Computed values

cubic LiLu4AlTe8 in F-43m; PBE (remark: doubtful: it includes the strain energy of another functional's geometry); formation enthalpy -1.11 eV atom⁻¹
orthorhombic Ga4N3P in Imm2; PET-OMAD-S+D3(BJ) (machine-learned potential); formation enthalpy -0.14 eV atom⁻¹
monoclinic LaTaO4 in P2_1/c; r2SCAN; formation enthalpy -3.46 eV atom⁻¹
Fe2PtNi in C2/m; r2SCAN (remark: doubtful: it includes the strain energy of another functional's geometry); formation enthalpy -0.12 eV atom⁻¹
cubic Ni2Sn2O7 in Fd-3m; PBE+U; formation enthalpy -1.43 eV atom⁻¹
tetragonal CuNi in P4/mmm; PBEsol; formation enthalpy 0.01 eV atom⁻¹
SnSe, isolated sheet; PBE; formation enthalpy -0.39 eV atom⁻¹
Pb2ZrNbO6 in R3m; PBE; formation enthalpy -2.23 eV atom⁻¹
ZrSnSe4 in Cmmm; LDA; formation enthalpy -0.68 eV atom⁻¹
LiGaSSe in I212121; PBEsol; formation enthalpy -0.96 eV atom⁻¹
TaNbO5 in Pm; PBEsol; formation enthalpy -2.80 eV atom⁻¹
fluorite-type SnO2 in Fm-3m; LDA; formation enthalpy -1.91 eV atom⁻¹ [measured: SnO2 (tetragonal, P42/mnm): formation enthalpy -580.7 kJ/mol (298 K)]
hexagonal GaSc3N4 in P-6m2; PET-MAD-S 1.6+D3(BJ) (machine-learned potential); formation enthalpy -1.70 eV atom⁻¹
Ag4InBi in P-6m2; PBEsol; formation enthalpy 0.09 eV atom⁻¹
orthorhombic InGaPBi in Pmm2; LDA; formation enthalpy -0.04 eV atom⁻¹
trigonal MgCd3Sn2O6 in P3m1; WC; formation enthalpy -1.32 eV atom⁻¹
Sc2Hf3C4P in R3m; MACE-MPA-0 (machine-learned potential); formation enthalpy -0.89 eV atom⁻¹
BaSrZr2O6 in Fm-3m; LDA; formation enthalpy -3.64 eV atom⁻¹
orthorhombic ZrSiO4 in Cmmm; r2SCAN+rVV10 (remark: doubtful: it includes the strain energy of another functional's geometry); formation enthalpy -3.19 eV atom⁻¹ [measured: ZrSiO4 (phase not stated): formation enthalpy -484 kcal/mol (298 K)]
monoclinic SnSi7 in Cm; PBE (remark: doubtful: it includes the strain energy of another functional's geometry); formation enthalpy 0.10 eV atom⁻¹
LiBiO3 in C2/m; PBEsol; formation enthalpy -1.26 eV atom⁻¹
tetragonal Sc2YN3 in I4/mmm; PBEsol; formation enthalpy -1.96 eV atom⁻¹
InB3N3P in Pmm2; PBE+D3(BJ); formation enthalpy -0.07 eV atom⁻¹
trigonal CuSb2GaSe5 in P3m1; PBE+D3(BJ); formation enthalpy -0.26 eV atom⁻¹
monoclinic CoRu2NiSi4 in Pm; MS2 (remark: doubtful: it includes the strain energy of another functional's geometry); formation enthalpy -0.43 eV atom⁻¹
tetragonal NaMgAs in P4/nmm; revPBE; formation enthalpy -0.64 eV atom⁻¹
PtCoGeSi in P21/m; optB88-vdW (remark: doubtful: it includes the strain energy of another functional's geometry); formation enthalpy -0.40 eV atom⁻¹
cubic Cu2Se in Fm-3m; r2SCAN; formation enthalpy -0.04 eV atom⁻¹ [measured: formation enthalpy -55 kJ/mol (α cubic)]
CaGa2P2 in R-3m; PBE; formation enthalpy -0.69 eV atom⁻¹
monoclinic Ta2NbCN2 in Pm; PBE; formation enthalpy -0.87 eV atom⁻¹
TiS2, isolated sheet; LDA; formation enthalpy -1.42 eV atom⁻¹
BiNbAs2I2 in Imm2; PET-OMAD-S (machine-learned potential); formation enthalpy -0.19 eV atom⁻¹